DFT results

compound, symmetry, method, remark, enthalpy of mixing ΔH_mix from the Pc end members ScTaO₄ and ScNbO₄ [meV per atom]
Sc₂TaNbO₈, P1, r2SCAN, doubtful: it includes the strain energy of another functional's geometry, 0.940